{"compound": "Fe7Ir(100) slab", "space_group": "No. 139", "system": "10.1 Å thick", "method": "HSE06 hybrid DFT", "near-Fermi-level density of states (DOS, window half-width ≈ 0.2 eV) [states/eV per atom]": 0.378, "spin polarization near the Fermi level [%]": -39.43, "maximum local spin moment [μB]": 3.344}